First-principles data

Task: estimate the r2SCAN's bands fitted to HSE06's (with spin-orbit coupling) result for MgSb₂I₂ (space group R3̄m) (temperature: 300, bands: hse06, carriers: holes, doping: 19).
Answer: HSE06+SOC band gap of the bands used 1.56 eV

Q: What does r2SCAN's bands fitted to HSE06's (with spin-orbit coupling) give for ZnIn2Se4 (space group I-4) (temperature: 300, bands: hse06, carriers: holes, doping: 19)?
A: The HSE06+SOC band gap of the bands used is 1.82 eV.